Q: What does r2SCAN meta-GGA give for tetragonal AgBO2 in I-42d?
A: The formation energy is -1.55 eV/atom.

Q: What does DFT (PBE) give for half-Heusler InLiSn?
A: The formation energy is -0.19 eV/atom.

Q: What does r2SCAN meta-GGA give for monoclinic CuGaMnS3 in Cm?
A: The formation energy is -0.82 eV/atom.

Task: estimate the r2SCAN+rVV10 result for monoclinic PtSSe in Pc.
Answer: formation energy -0.34 eV/atom

Q: What does DFT (PBE) give for LiCeTl4 in P-3m1?
A: The formation energy is -0.09 eV/atom.

Q: What does r2SCAN meta-GGA give for PbGd2Se4 in Fd-3m?
A: The formation energy is -1.68 eV/atom.

Task: estimate the r2SCAN meta-GGA result for triclinic B7HfTa2 in P-1.
Answer: formation energy -0.77 eV/atom

Task: estimate the r2SCAN meta-GGA result for rhombohedral Ca3CoNi8 in R-3m.
Answer: formation energy -0.06 eV/atom

Task: estimate the r2SCAN meta-GGA result for triclinic Fe3O11Tl3V2 in P1.
Answer: formation energy -1.79 eV/atom

Task: estimate the DFT (PBE) result for tetragonal Mn4Pt5 in I4/mmm.
Answer: formation energy -0.43 eV/atom

Q: What does r2SCAN meta-GGA give for orthorhombic Al3Gd6Pd in Immm?
A: The formation energy is -0.41 eV/atom.

Task: estimate the r2SCAN meta-GGA result for hexagonal Ir3Th7 in P6_3mc.
Answer: formation energy -0.70 eV/atom

Task: estimate the DFT (PBE) result for monoclinic Br5CsTl4 in C2/m.
Answer: formation energy -1.06 eV/atom

Q: What does r2SCAN+rVV10 give for monoclinic AgBRb2Se4 in Cm?
A: The formation energy is -0.61 eV/atom.

Task: estimate the r2SCAN+rVV10 result for tetragonal Li2S2Zn in P-4m2.
Answer: formation energy -1.19 eV/atom

Q: What does r2SCAN meta-GGA give for triclinic F13Ir2Rb2 in P-1?
A: The formation energy is -2.02 eV/atom.

Task: estimate the r2SCAN+U result for β-BiFeO3.
Answer: formation energy -1.51 eV/atom

Q: What does DFT (PBE) give for hexagonal N4Zr3 in P6_3/m?
A: The formation energy is -1.41 eV/atom.

Q: What does r2SCAN meta-GGA give for tetragonal O4SiTi in I-4?
A: The formation energy is -3.10 eV/atom.

Task: estimate the r2SCAN meta-GGA result for ThRhGe in Pnma.
Answer: formation energy -0.95 eV/atom

Task: estimate the r2SCAN+D4 result for monoclinic I2O5 in P2_1.
Answer: formation energy -0.23 eV/atom
Experimentally, I2O5 (P21/c) has a formation enthalpy of -158.07 kJ/mol, or -0.23404 eV/atom (298 K).

Task: estimate the r2SCAN meta-GGA result for trigonal Ba3InRh5 in P-3m1.
Answer: formation energy -0.28 eV/atom

Task: estimate the r2SCAN meta-GGA result for monoclinic BeH4O4Sr in P2_1.
Answer: formation energy -1.88 eV/atom

Q: What does r2SCAN+U give for FeGe3O8 in Pmmm?
A: The formation energy is -1.73 eV/atom.